First-principles data

zircon-type HfSiO$_4$, Fe$_{\mathrm{Hf}}$, charge -1, spin 5/2, about D2d symmetry, nucleus: Si with 4 O at 1.61 to 1.64 Å, 2.99 Å from the atom with the most spin, mean of 2 alike by r2SCAN on HSE06 geometries => Voronoi atomic spin population ρ 0.001 electrons
zinc-blende GaP (F-43m), N on P's site next to interstitial H, charge 0, spin 1/2, about C3v symmetry, nucleus: Ga with 4 P at 2.35 to 2.36 Å, 3.7 Å from the atom with the most spin, mean of 3 alike by r2SCAN on HSE06 geometries => Voronoi atomic spin population ρ 0.023 electrons
A-type La$_2$O$_3$, N$_{\mathrm{O}}$-Sr$_{\mathrm{La}}$, charge +3, spin 1/2, on the O site with 4 La at a mean 2.39 Å, about C1 symmetry, nucleus: La with 7 O at 2.34 to 2.78 Å, 3.78 Å from the atom with the most spin, mean of 2 alike by DD-PBE0 on HSE06 geometries => Voronoi atomic spin population ρ 0.004 electrons
C (Fd-3m), vacancy of C next to a vacancy of C, charge -1, spin 1/2, about Cs symmetry, nucleus: C with 4 C at 1.53 to 1.55 Å, 3.88 Å from the atom with the most spin, mean of 2 alike by r2SCAN on HSE06 geometries (remark: may be spin-contaminated) => Voronoi atomic spin population ρ -0.034 electrons
beta-SiC, C$_{\mathrm{Si}}$-C$_{\mathrm{Si}}$, 3C polytype, charge +1, spin 1/2, about Cs symmetry, nucleus: Si with 4 C at 1.87 to 1.90 Å, 1.9 Å from the atom with the most spin, mean of 2 alike by DD-PBE0 on HSE06 geometries => Voronoi atomic spin population ρ 0.009 electrons
rutile SnO$_2$, Tc$_{\mathrm{Sn}}$, charge +1, spin 1, about C2h symmetry, nucleus: Sn with 6 O at 2.05 to 2.13 Å, 3.2 Å from the atom with the most spin, mean of 2 alike by HSE => Voronoi atomic spin population ρ 0.014 electrons, net s-electron spin within the atom's projector augmented-wave sphere 0.013 electrons, p contribution to the site's PAW-sphere spin magnetisation 0.008 electrons, d contribution to the site's PAW-sphere spin magnetisation 0.002 electrons, N$_f$↑ − N$_f$↓ in the atom's PAW sphere 0.001 electrons
wurtzite GaN (P63mc), interstitial Ru, charge +1, spin 1/2, about Cs symmetry, nucleus: N with 4 Ga at 1.92 to 2.03 Å and 1 Ru at 2.50 Å, 2.5 Å from the atom with the most spin by r2SCAN on HSE06 geometries (remark: this charge is never the stable one) => Voronoi atomic spin population ρ 0.132 electrons
diamond cubic Si (Fd-3m), S on Si's site next to Zn on Si's site, charge +1, spin 1/2, about Cs symmetry, nucleus: Si with 3 Si at 2.32 to 2.36 Å and 1 Zn at 2.41 Å, with the most spin, mean of 2 alike by HSE (remark: probably depends on the cell's size) => Voronoi atomic spin population ρ 0.156 electrons, net s-electron spin within the atom's projector augmented-wave sphere 0.007 electrons, p contribution to the site's PAW-sphere spin magnetisation 0.066 electrons, d contribution to the site's PAW-sphere spin magnetisation 0.002 electrons
θ-Al2O3 (C2/m), Hf on Al's site next to a vacancy of Al, charge +1, spin 3/2, on the Al site with 4 O at a mean 1.77 Å and the Al site with 4 O at a mean 1.77 Å, about Cs symmetry, nucleus: Hf with 6 O at 1.98 to 2.16 Å, part of the defect, 3.41 Å from the atom with the most spin by r2SCAN on HSE06 geometries (remark: the ground state is unsure) => Voronoi atomic spin population ρ -0.008 electrons
ZrSiO$_4$ (I4$_1$/amd, #141), P$_{\mathrm{Si}}$, charge -2, spin 1/2, about C1 symmetry, nucleus: O with 1 Si at 1.66 Å and 2 Zr at 2.08 to 2.31 Å, 2.87 Å from the atom with the most spin by r2SCAN on HSE06 geometries (remark: this charge is never the stable one) => Voronoi atomic spin population ρ 0.015 electrons
ordered Hf$_{0.5}$Zr$_{0.5}$O$_2$ (Pc, #7), Ga$_{\mathrm{Hf}}$-W$_{\mathrm{Hf}}$, polar orthorhombic phase, Hf and Zr in alternate (001) planes, charge -2, spin 3/2, about C1 symmetry, nucleus: W with 6 O at 2.05 to 2.20 Å, part of the defect and with the most spin by DD-PBE0 on HSE06 geometries => Voronoi atomic spin population ρ 2.182 electrons
β-Si$_3$N$_4$ (P6$_3$/m, #176), Hf$_{\mathrm{Si}}$-V$_{\mathrm{N}}$, charge -2, spin 1/2, on the N site with 3 Si at a mean 1.74 Å, about Cs symmetry, nucleus: Si with 4 N at 1.68 to 1.75 Å, 3.03 Å from the atom with the most spin, mean of 2 alike by DD-PBE0 on HSE06 geometries => Voronoi atomic spin population ρ 0.003 electrons
anatase TiO$_2$ (I4$_1$/amd, #141), titanium-site vanadium, charge 0, spin 1/2, about Cs symmetry, nucleus: Ti with 6 O at 1.90 to 1.99 Å, 3.01 Å from the atom with the most spin, mean of 2 alike by HSE => Voronoi atomic spin population ρ 0.004 electrons, net s-electron spin within the atom's projector augmented-wave sphere 0.001 electrons, p contribution to the site's PAW-sphere spin magnetisation 0.001 electrons, d contribution to the site's PAW-sphere spin magnetisation 0.003 electrons
monoclinic HfO$_2$, Y$_{\mathrm{Hf}}$-H$_{\mathrm{i}}$, charge -1, spin 1/2, about C1 symmetry, nucleus: Hf with 7 O at 2.04 to 2.26 Å, 5.64 Å from the atom with the most spin by DD-PBE0 on HSE06 geometries (remark: this charge is never the stable one) => Voronoi atomic spin population ρ 0.009 electrons
MgO, Hf$_{\mathrm{Mg}}$, charge 0, spin 1, about C2h symmetry, nucleus: Hf with 6 O at 2.19 to 2.22 Å, part of the defect and with the most spin by r2SCAN on HSE06 geometries => Voronoi atomic spin population ρ 1.066 electrons
zinc-blende SiGe (F-43m), Sn on Ge's site next to a vacancy of Si, an ordered alloy, charge +1, spin 1/2, about Cs symmetry, nucleus: Si with 3 Ge at 2.39 to 2.44 Å and 1 Sn at 2.71 Å, 4.37 Å from the atom with the most spin, mean of 2 alike by r2SCAN on HSE06 geometries (remark: sensitive to the k-mesh) => Voronoi atomic spin population ρ 0.013 electrons
sinoite (Si$_2$N$_2$O), C$_{\mathrm{N}}$-P$_{\mathrm{Si}}$, charge +1, spin 1/2, about C1 symmetry, nucleus: Si with 1 O at 1.69 Å and 3 N at 1.71 Å, 4.29 Å from the atom with the most spin by DD-PBE0 on HSE06 geometries => Voronoi atomic spin population ρ 0.002 electrons
cubic Y2O3 (Ia-3), Mn on Y's site, charge +1, spin 3/2, on the Y site with 6 O at a mean 2.28 Å, about S6 symmetry, nucleus: Y with 6 O at 2.24 to 2.37 Å, 3.44 Å from the atom with the most spin, mean of 6 alike by DD-PBE0 on HSE06 geometries => Voronoi atomic spin population ρ 0.002 electrons
α-quartz SiO2 (P3221), B on Si's site next to interstitial Na, charge +1, spin 1/2, about C1 symmetry, nucleus: Si with 4 O at 1.59 to 1.67 Å, 1.67 Å from the atom with the most spin by DD-PBE0 on HSE06 geometries (remark: not fully relaxed) => Voronoi atomic spin population ρ -0.005 electrons
monoclinic ZrO2 (P21/c), C on O's site next to N on O's site, charge 0, spin 1/2, on the O site with 4 Zr at a mean 2.21 Å and the O site with 3 Zr at a mean 2.09 Å, about C1 symmetry, nucleus: Zr with 5 O at 2.05 to 2.20 Å, 1 N at 2.11 Å and 1 C at 2.17 Å, 2.11 Å from the atom with the most spin by r2SCAN on HSE06 geometries (remark: this charge is never the stable one) => Voronoi atomic spin population ρ -0.001 electrons
β-Ga$_2$O$_3$ (C2/m, #12), In$_{\mathrm{Ga}}$-Li$_{\mathrm{Ga}}$, charge -1, spin 1/2, on the Ga site with 4 O at a mean 1.84 Å and the Ga site with 6 O at a mean 2.00 Å, about C1 symmetry, nucleus: Ga with 4 O at 1.78 to 1.88 Å, 3.23 Å from the atom with the most spin by r2SCAN on HSE06 geometries => Voronoi atomic spin population ρ -0.001 electrons